Relaxed structures from a DFT study of Nb on Ga's site in Ga2O3 (C2/m)

They can include metastable forms and reference structures, such as a clean host or a free molecule. Learned potentials proposed many of the starting structures, and made any amorphous part.

A periodic cell (Ga67NbO102, charge +1, net moment 1 μB), relaxed in HSE06:
170
Lattice="-3.3507 -4.5598 -11.2842 -1.3888 -12.1593 5.641 -10.8679 6.0797 -5.6454" pbc="T T T"
Ga -13.518 1.518 -15.264
O -13.059 -4.562 -13.492
O -13.07 -1.518 -13.493
O -13.049 1.528 -13.491
Ga -10.179 -0.019 -12.953
Ga -10.174 -3.049 -12.95
O -9.184 -4.566 -12.659
O -9.185 -1.531 -12.66
Ga -13.406 -6.079 -12.335
Ga -13.393 -3.042 -12.337
Ga -13.391 0.005 -12.335
O -11.516 -3.041 -11.652
O -11.515 -0.001 -11.65
O -11.511 -6.085 -11.647
O -5.385 -4.564 -11.647
O -13.569 -7.601 -10.925
O -7.432 -6.082 -10.941
O -13.566 -4.563 -10.927
O -7.439 -3.048 -10.925
O -13.568 -1.519 -10.929
Ga -11.684 -10.65 -10.252
Ga -11.68 -7.599 -10.256
Ga -11.684 -4.55 -10.251
Ga -5.546 -6.081 -10.246
Ga -5.551 -3.05 -10.237
Ga -11.684 -1.517 -10.24
Ga -11.686 1.518 -10.233
O -9.762 -7.6 -9.876
O -3.639 -6.081 -9.908
O -9.776 -4.544 -9.923
O -9.773 -1.515 -9.917
O -9.772 1.518 -9.92
Ga -8.785 -9.143 -9.683
Ga -8.785 -6.058 -9.684
Ga -8.781 -3.028 -9.63
Ga -8.786 0 -9.621
O -12.023 -12.164 -9.087
O -12.019 -9.12 -9.095
O -5.91 -7.601 -9.08
O -12.021 -6.08 -9.095
O -5.899 -4.569 -9.079
O -12.028 -3.036 -9.085
O -5.897 -1.531 -9.079
O -12.026 0.002 -9.082
O -12.008 3.045 -9.081
O -8.327 -12.193 -7.855
O -8.35 -9.193 -7.882
O -8.351 -6.006 -7.882
O -8.327 -3.007 -7.853
O -8.321 0.015 -7.851
Ga -5.437 -13.68 -7.305
Ga -5.435 -10.645 -7.308
Ga -11.631 -9.164 -7.323
Ga -5.369 -7.599 -7.333
Ga -11.632 -6.036 -7.322
Ga -5.439 -4.556 -7.307
Ga -11.576 -3.022 -7.31
Ga -5.444 -1.521 -7.304
Ga -11.567 0.008 -7.307
Ga -11.56 3.045 -7.304
O -4.449 -12.161 -7.014
O -10.589 -10.645 -7.027
O -4.439 -9.13 -7.01
O -10.63 -7.6 -7.023
O -4.437 -6.067 -7.012
O -10.593 -4.554 -7.026
O -4.453 -3.039 -7.013
O -10.58 -1.511 -7.018
O -10.575 1.525 -7.018
O -10.57 4.564 -7.024
Ga -8.663 -13.711 -6.692
Ga -8.677 -10.722 -6.676
Nb -8.687 -7.6 -6.711
Ga -8.682 -4.478 -6.676
Ga -2.549 -3.037 -6.684
Ga -8.67 -1.489 -6.69
Ga -8.666 1.528 -6.686
O -6.776 -13.685 -6.004
O -6.778 -10.639 -6.005
O -12.914 -9.117 -6
O -6.763 -7.599 -6.048
O -12.916 -6.079 -6
O -6.781 -4.562 -6.006
O -6.782 -1.516 -6.004
O -6.78 1.521 -6.002
O -8.83 -12.178 -5.28
O -8.835 -9.188 -5.279
O -8.837 -6.01 -5.279
O -2.698 -4.556 -5.282
O -8.835 -3.021 -5.279
O -2.701 -1.52 -5.279
O -8.832 0.007 -5.282
O -8.827 3.043 -5.285
Ga -6.934 -12.183 -4.593
Ga -6.92 -9.167 -4.564
Ga -13.072 -7.596 -4.592
Ga -6.923 -6.037 -4.566
Ga -6.939 -3.02 -4.597
Ga -6.944 0.006 -4.594
Ga -6.941 3.035 -4.598
O -5.029 -15.204 -4.267
O -5.027 -12.164 -4.268
O -5.024 -9.126 -4.275
O -11.135 -7.595 -4.303
O -5.026 -6.082 -4.279
O -11.164 -4.547 -4.277
O -5.032 -3.042 -4.271
O -11.164 -1.512 -4.272
O -5.034 -0.003 -4.272
O -11.16 1.525 -4.268
Ga -4.04 -13.685 -3.978
Ga -4.033 -10.649 -3.979
Ga -10.184 -9.129 -3.963
Ga -4.035 -7.603 -3.986
Ga -10.186 -6.06 -3.962
Ga -4.038 -4.558 -3.988
Ga -10.178 -3.028 -3.977
Ga -4.046 -1.521 -3.986
Ga -10.172 0.004 -3.981
Ga -10.163 3.04 -3.986
O -7.281 -7.601 -3.475
O -7.283 -10.662 -3.429
O -7.283 -4.539 -3.432
O -7.286 -1.515 -3.438
O -7.288 1.52 -3.437
O -3.577 -13.68 -2.203
O -3.578 -10.646 -2.204
O -9.704 -9.114 -2.205
O -3.584 -7.605 -2.212
O -9.703 -6.074 -2.203
O -3.581 -4.564 -2.216
O -9.711 -3.038 -2.207
O -3.576 -1.526 -2.216
O -3.577 1.505 -2.212
Ga -6.827 -10.645 -1.651
Ga -6.832 -7.6 -1.68
Ga -6.822 -4.554 -1.658
Ga -6.825 -1.521 -1.668
O -5.841 -12.165 -1.372
O -5.841 -9.118 -1.394
O -5.84 -6.081 -1.395
O -11.964 -4.558 -1.378
O -5.835 -3.037 -1.359
Ga -3.928 -9.121 -1.05
Ga -3.923 -6.086 -1.062
Ga -3.915 -3.043 -1.067
Ga -3.919 -0.009 -1.059
Ga -3.938 -12.162 -1.042
Ga -10.053 -7.595 -1.044
Ga -10.056 -4.553 -1.044
O -2.043 -9.117 -0.363
O -8.165 -7.599 -0.375
O -2.04 -6.077 -0.365
O -8.16 -4.555 -0.361
O -2.035 -3.04 -0.363
O -4.085 -4.562 0.34
O -4.094 -10.639 0.359
O -4.093 -7.598 0.355
O -10.217 -6.079 0.359
Ga -2.207 -7.595 1.045
Ga -2.198 -4.563 1.037
Ga -2.211 -10.629 1.052
O -6.421 -9.128 1.361
O -6.424 -6.097 1.355
Ga -5.434 -10.646 1.658
Ga -5.431 -7.614 1.653
O -2.53 -12.157 2.204
O -2.549 -9.113 2.206
O -2.551 -6.073 2.204
Ga -2.083 -12.157 3.982

A periodic cell (Ga67NbO102, charge +2), relaxed in HSE06:
170
Lattice="-3.3507 -4.5598 -11.2842 -1.3888 -12.1593 5.641 -10.8679 6.0797 -5.6454" pbc="T T T"
Ga -13.523 1.518 -15.265
O -13.055 -4.563 -13.488
O -13.07 -1.517 -13.492
O -13.046 1.53 -13.495
Ga -10.167 -3.045 -12.944
Ga -10.162 -0.011 -12.949
O -9.174 -1.525 -12.654
O -9.183 -4.568 -12.646
Ga -13.413 -6.074 -12.331
Ga -13.383 -3.042 -12.336
Ga -13.377 0.008 -12.338
O -11.5 0.007 -11.652
O -11.512 -6.083 -11.637
O -5.39 -4.569 -11.648
O -11.508 -3.041 -11.645
O -7.43 -6.09 -10.954
O -13.58 -7.6 -10.92
O -13.564 -4.566 -10.923
O -7.438 -3.049 -10.928
O -13.556 -1.518 -10.929
Ga -11.689 -10.65 -10.251
Ga -11.705 -7.598 -10.257
Ga -5.542 -6.086 -10.255
Ga -11.689 -4.549 -10.246
Ga -5.56 -3.06 -10.234
Ga -11.676 -1.519 -10.236
Ga -11.682 1.518 -10.233
O -9.778 -7.601 -9.886
O -3.642 -6.084 -9.906
O -9.773 -4.542 -9.898
O -9.765 -1.515 -9.91
O -9.76 1.527 -9.934
Ga -8.807 -9.139 -9.754
Ga -8.807 -6.062 -9.753
Ga -8.77 -3.024 -9.625
Ga -8.791 0.005 -9.608
O -12.013 -12.156 -9.08
O -12.008 -9.118 -9.089
O -5.913 -7.603 -9.084
O -12.013 -6.082 -9.085
O -5.923 -4.583 -9.079
O -12.017 -3.041 -9.077
O -5.911 -1.542 -9.072
O -12.011 0.001 -9.081
O -12.01 3.04 -9.082
O -8.321 -12.18 -7.852
O -8.367 -9.092 -7.899
O -8.369 -6.107 -7.897
O -8.324 -3.021 -7.844
O -8.313 0.018 -7.845
Ga -5.333 -7.599 -7.352
Ga -5.442 -13.677 -7.304
Ga -5.441 -10.639 -7.313
Ga -11.63 -9.161 -7.317
Ga -11.633 -6.04 -7.314
Ga -5.445 -4.564 -7.311
Ga -11.563 -3.029 -7.304
Ga -5.45 -1.529 -7.298
Ga -11.558 0.005 -7.305
Ga -11.555 3.043 -7.306
O -4.461 -12.153 -7.009
O -10.555 -10.628 -7.028
O -4.433 -9.135 -7.007
O -10.595 -7.6 -7.021
O -4.43 -6.063 -7.009
O -10.564 -4.571 -7.023
O -4.464 -3.049 -7.009
O -10.57 -1.516 -7.011
O -10.567 1.525 -7.02
O -10.569 4.565 -7.025
Nb -8.653 -7.6 -6.772
Ga -8.657 -13.72 -6.699
Ga -2.552 -3.04 -6.69
Ga -8.665 -1.481 -6.687
Ga -8.662 1.534 -6.681
Ga -8.68 -10.751 -6.647
Ga -8.69 -4.45 -6.641
O -6.77 -7.596 -6.089
O -6.785 -13.676 -6.002
O -6.816 -10.593 -6.027
O -12.91 -9.115 -6.004
O -12.916 -6.084 -6.003
O -6.819 -4.606 -6.024
O -6.789 -1.53 -5.997
O -6.78 1.523 -5.998
O -8.83 -12.162 -5.267
O -8.843 -9.069 -5.287
O -8.848 -6.124 -5.288
O -2.691 -4.557 -5.286
O -8.839 -3.036 -5.261
O -2.708 -1.525 -5.284
O -8.83 0.006 -5.277
O -8.822 3.048 -5.283
Ga -6.944 -12.196 -4.573
Ga -6.909 -9.164 -4.551
Ga -13.09 -7.597 -4.588
Ga -6.911 -6.043 -4.556
Ga -6.945 -3.011 -4.58
Ga -6.948 0.013 -4.586
Ga -6.936 3.04 -4.592
O -5.043 -15.208 -4.267
O -5.042 -12.16 -4.275
O -5.02 -9.127 -4.288
O -11.161 -7.593 -4.302
O -5.022 -6.085 -4.29
O -11.158 -4.553 -4.289
O -5.042 -3.052 -4.277
O -11.167 -1.509 -4.266
O -5.039 -0.005 -4.275
O -11.158 1.525 -4.266
Ga -4.059 -13.686 -3.979
Ga -4.035 -10.652 -3.982
Ga -10.2 -9.111 -3.954
Ga -4.027 -7.606 -3.992
Ga -10.205 -6.072 -3.954
Ga -4.033 -4.562 -3.998
Ga -10.191 -3.027 -3.961
Ga -4.055 -1.526 -3.997
Ga -10.17 0.005 -3.976
Ga -10.158 3.041 -3.987
O -7.256 -7.601 -3.476
O -7.295 -10.658 -3.436
O -7.296 -4.547 -3.44
O -7.292 -1.511 -3.431
O -7.283 1.526 -3.43
O -3.588 -13.682 -2.207
O -3.579 -10.652 -2.209
O -9.696 -9.108 -2.206
O -3.583 -7.61 -2.217
O -9.7 -6.074 -2.204
O -3.578 -4.57 -2.227
O -9.716 -3.036 -2.196
O -3.578 -1.529 -2.228
O -3.574 1.504 -2.22
Ga -6.832 -10.646 -1.652
Ga -6.825 -7.6 -1.672
Ga -6.832 -4.554 -1.663
Ga -6.831 -1.52 -1.663
O -5.849 -12.168 -1.379
O -5.84 -9.123 -1.399
O -5.84 -6.076 -1.39
O -11.968 -4.556 -1.38
O -5.838 -3.04 -1.361
Ga -3.925 -9.128 -1.056
Ga -3.916 -6.093 -1.075
Ga -3.909 -3.048 -1.091
Ga -3.915 -0.011 -1.074
Ga -3.944 -12.165 -1.048
Ga -10.052 -7.593 -1.039
Ga -10.063 -4.555 -1.042
O -2.035 -9.126 -0.366
O -8.162 -7.594 -0.371
O -2.037 -6.078 -0.367
O -8.163 -4.556 -0.357
O -2.035 -3.043 -0.369
O -4.089 -7.6 0.348
O -4.08 -4.56 0.327
O -4.094 -10.643 0.352
O -10.219 -6.076 0.36
Ga -2.207 -7.594 1.044
Ga -2.19 -4.564 1.028
Ga -2.215 -10.63 1.051
O -6.415 -9.127 1.364
O -6.42 -6.099 1.374
Ga -5.434 -10.65 1.649
Ga -5.419 -7.619 1.65
O -2.537 -12.154 2.204
O -2.548 -9.112 2.204
O -2.569 -6.065 2.202
Ga -2.085 -12.157 3.981

A periodic cell (Ga67NbO102, charge +2), relaxed in HSE06:
170
Lattice="-3.3507 -4.5598 -11.2842 -1.3888 -12.1593 5.641 -10.8679 6.0797 -5.6454" pbc="T T T"
Ga -13.523 1.519 -15.265
O -13.055 -4.562 -13.488
O -13.07 -1.517 -13.491
O -13.046 1.53 -13.495
Ga -10.166 -3.044 -12.943
Ga -10.162 -0.01 -12.949
O -9.173 -1.525 -12.654
O -9.183 -4.568 -12.645
Ga -13.413 -6.073 -12.33
Ga -13.382 -3.041 -12.335
Ga -13.377 0.009 -12.337
O -11.499 0.007 -11.651
O -11.511 -6.083 -11.637
O -5.389 -4.568 -11.648
O -11.508 -3.04 -11.644
O -7.429 -6.09 -10.953
O -13.58 -7.599 -10.919
O -13.564 -4.565 -10.922
O -7.438 -3.049 -10.927
O -13.556 -1.518 -10.929
Ga -11.689 -10.649 -10.25
Ga -11.705 -7.597 -10.257
Ga -5.541 -6.086 -10.254
Ga -11.689 -4.549 -10.245
Ga -5.559 -3.059 -10.234
Ga -11.675 -1.519 -10.235
Ga -11.682 1.519 -10.233
O -9.778 -7.6 -9.886
O -3.641 -6.083 -9.906
O -9.773 -4.542 -9.898
O -9.765 -1.514 -9.909
O -9.759 1.527 -9.933
Ga -8.807 -9.139 -9.754
Ga -8.807 -6.061 -9.752
Ga -8.77 -3.024 -9.625
Ga -8.791 0.005 -9.607
O -12.013 -12.156 -9.079
O -12.008 -9.117 -9.088
O -5.913 -7.603 -9.084
O -12.012 -6.082 -9.084
O -5.923 -4.583 -9.079
O -12.017 -3.041 -9.076
O -5.91 -1.541 -9.072
O -12.01 0.001 -9.081
O -12.01 3.04 -9.081
O -8.32 -12.179 -7.852
O -8.367 -9.092 -7.899
O -8.369 -6.106 -7.897
O -8.323 -3.02 -7.843
O -8.312 0.019 -7.844
Ga -5.333 -7.599 -7.351
Ga -5.442 -13.676 -7.304
Ga -5.441 -10.639 -7.313
Ga -11.63 -9.16 -7.317
Ga -11.632 -6.04 -7.313
Ga -5.445 -4.563 -7.311
Ga -11.562 -3.029 -7.304
Ga -5.45 -1.528 -7.297
Ga -11.557 0.006 -7.304
Ga -11.555 3.044 -7.305
O -4.461 -12.153 -7.008
O -10.555 -10.627 -7.027
O -4.432 -9.135 -7.006
O -10.594 -7.599 -7.021
O -4.43 -6.062 -7.008
O -10.563 -4.57 -7.022
O -4.464 -3.049 -7.008
O -10.569 -1.516 -7.011
O -10.567 1.525 -7.019
O -10.568 4.565 -7.025
Nb -8.653 -7.6 -6.771
Ga -8.656 -13.72 -6.698
Ga -2.551 -3.039 -6.69
Ga -8.665 -1.48 -6.686
Ga -8.661 1.534 -6.68
Ga -8.68 -10.751 -6.647
Ga -8.689 -4.449 -6.64
O -6.77 -7.596 -6.088
O -6.784 -13.675 -6.002
O -6.816 -10.592 -6.026
O -12.91 -9.114 -6.003
O -12.916 -6.083 -6.003
O -6.819 -4.605 -6.024
O -6.788 -1.53 -5.997
O -6.779 1.523 -5.997
O -8.83 -12.161 -5.266
O -8.843 -9.069 -5.286
O -8.847 -6.124 -5.287
O -2.691 -4.557 -5.286
O -8.838 -3.036 -5.26
O -2.708 -1.524 -5.284
O -8.829 0.006 -5.277
O -8.822 3.048 -5.282
Ga -6.944 -12.195 -4.573
Ga -13.089 -7.596 -4.587
Ga -6.91 -6.042 -4.555
Ga -6.945 -3.011 -4.579
Ga -6.947 0.013 -4.586
Ga -6.936 3.04 -4.592
Ga -6.909 -9.164 -4.55
O -5.043 -15.208 -4.266
O -5.042 -12.16 -4.275
O -5.02 -9.127 -4.287
O -11.161 -7.593 -4.302
O -5.021 -6.085 -4.289
O -11.157 -4.552 -4.288
O -5.042 -3.051 -4.277
O -11.167 -1.508 -4.266
O -5.039 -0.005 -4.274
O -11.158 1.526 -4.265
Ga -4.059 -13.685 -3.979
Ga -4.034 -10.651 -3.981
Ga -10.199 -9.111 -3.954
Ga -4.026 -7.606 -3.991
Ga -10.204 -6.072 -3.953
Ga -4.032 -4.561 -3.998
Ga -10.191 -3.026 -3.96
Ga -4.055 -1.525 -3.996
Ga -10.169 0.005 -3.976
Ga -10.158 3.041 -3.986
O -7.256 -7.6 -3.475
O -7.294 -10.657 -3.436
O -7.295 -4.547 -3.44
O -7.291 -1.51 -3.431
O -7.283 1.527 -3.43
O -3.587 -13.682 -2.207
O -3.579 -10.651 -2.209
O -9.696 -9.107 -2.206
O -3.583 -7.61 -2.217
O -9.7 -6.073 -2.204
O -3.578 -4.57 -2.226
O -9.715 -3.035 -2.196
O -3.578 -1.528 -2.228
O -3.573 1.504 -2.219
Ga -6.832 -10.645 -1.651
Ga -6.825 -7.6 -1.671
Ga -6.831 -4.554 -1.663
Ga -6.83 -1.519 -1.663
O -5.849 -12.168 -1.379
O -5.84 -9.122 -1.399
O -5.84 -6.076 -1.389
O -11.968 -4.555 -1.379
O -5.838 -3.04 -1.361
Ga -3.924 -9.127 -1.055
Ga -3.916 -6.092 -1.075
Ga -3.909 -3.048 -1.09
Ga -3.914 -0.011 -1.074
Ga -3.944 -12.164 -1.047
Ga -10.052 -7.593 -1.038
Ga -10.063 -4.554 -1.041
O -2.035 -9.125 -0.365
O -8.161 -7.593 -0.37
O -2.036 -6.078 -0.367
O -8.163 -4.555 -0.357
O -2.034 -3.043 -0.369
O -4.088 -7.6 0.349
O -4.08 -4.56 0.328
O -4.093 -10.643 0.353
O -10.219 -6.075 0.361
Ga -2.207 -7.593 1.044
Ga -2.19 -4.563 1.029
Ga -2.214 -10.629 1.052
O -6.415 -9.126 1.365
O -6.42 -6.099 1.375
Ga -5.433 -10.649 1.65
Ga -5.418 -7.618 1.651
O -2.536 -12.154 2.204
O -2.548 -9.111 2.204
O -2.569 -6.065 2.203
Ga -2.085 -12.157 3.981
